* 4H-SiC, cadmium-on-silicon substitution (CdSi), at the h site of the Si sublattice in 4H, 0 charge state, total spin 1, near-Cs symmetry: HSE combined contribution of all carbon atoms to the net spin magnetisation 1.76 electrons, combined contribution of all cadmium atoms to the net spin magnetisation 0.15 electrons, combined contribution of all silicon atoms to the net spin magnetisation 0.09 electrons
* monoclinic HfO2 (P2_1/c), scandium–carbon complex (ScHf–CO), net charge +2, electron spin 1/2, host O site with 3 bonds to Hf averaging 2.08 Å, symmetry close to C1: DD-PBE0 on HSE06 geometries combined contribution of all carbon atoms to the net spin magnetisation 0.53 electrons, combined contribution of all hafnium atoms to the net spin magnetisation 0.17 electrons, combined contribution of all oxygen atoms to the net spin magnetisation 0.29 electrons, combined contribution of all scandium atoms to the net spin magnetisation 0.00 electrons
* cubic diamond (C), indium on a lattice site (InC), defect charge 0, electron spin 1/2, point symmetry close to C_3v: PBEsol on HSE06 geometries combined contribution of all carbon atoms to the net spin magnetisation 0.92 electrons, combined contribution of all indium atoms to the net spin magnetisation 0.08 electrons